- cubic Ca3BiI3 [Pm-3m, no. 221]: DFT-PBE computed smallest direct band-gap energy Eg,dir 1.31 eV
- cubic sodium chlorate [P2_13, no. 198]: hybrid DFT (HSE06) computed smallest direct band-gap energy Eg,dir 7.52 eV